With r2SCAN with spin-orbit coupling, we obtain for BiCl3 (P-3) a spin splitting at the valence edge in r2SCAN of 0.000 meV, a Rashba coefficient of the valence edge in r2SCAN of 0.00 eV Å, a spin splitting at the conduction edge in r2SCAN of 0.000 meV, a Rashba coefficient of the conduction edge in r2SCAN of 0.00 eV Å and a valley splitting of the valence edge in r2SCAN of 0.000 meV. With r2SCAN with spin-orbit coupling, we obtain for ordered Rb$_{0.25}$K$_{0.75}$Se (#5) a spin splitting at the valence edge in r2SCAN of 6 meV, a Rashba coefficient of the valence edge in r2SCAN of 0.10 eV Å, a share of the valence edge's spins on one axis in r2SCAN of 100 %, an overall share of the valence edge's spins on one axis in r2SCAN of 99 % and a spin splitting at the conduction edge in r2SCAN of 0.000 meV. With r2SCAN with spin-orbit coupling, we obtain for Li$_{2}$ThBi$_{2}$ (#164) a spin splitting at the valence edge in r2SCAN of 0.000 meV, a Rashba coefficient of the valence edge in r2SCAN of 0.00 eV Å, a spin splitting at the conduction edge in r2SCAN of 0.000 meV, a Rashba coefficient of the conduction edge in r2SCAN of 0.00 eV Å and a valley splitting of the valence edge in r2SCAN of 0.000 meV. With r2SCAN with spin-orbit coupling, we obtain for Ba$_{2}$TeI$_{3}$ (#2) a spin splitting at the valence edge in r2SCAN of 0.000 meV, a Rashba coefficient of the valence edge in r2SCAN of 0.00 eV Å, a spin splitting at the conduction edge in r2SCAN of 0.000 meV, a Rashba coefficient of the conduction edge in r2SCAN of 0.00 eV Å and a valley splitting of the valence edge in r2SCAN of 0.000 meV. Calculations on Rb$_{3}$Cu$_{3}$As$_{2}$ (#166) with r2SCAN with spin-orbit coupling yield a spin splitting at the valence edge in r2SCAN of 0.000 meV, a Rashba coefficient of the valence edge in r2SCAN of 0.00 eV Å, a spin splitting at the conduction edge in r2SCAN of 0.000 meV, a Rashba coefficient of the conduction edge in r2SCAN of 0.00 eV Å and a valley splitting of the valence edge in r2SCAN of 0.000 meV. Calculations on CuKrI (P4/nmm) with r2SCAN with spin-orbit coupling yield a spin splitting at the valence edge in r2SCAN of 0.000 meV, a Rashba coefficient of the valence edge in r2SCAN of 0.00 eV Å, a spin splitting at the conduction edge in r2SCAN of 0.000 meV, a Rashba coefficient of the conduction edge in r2SCAN of 0.00 eV Å and a valley splitting of the valence edge in r2SCAN of 0.000 meV.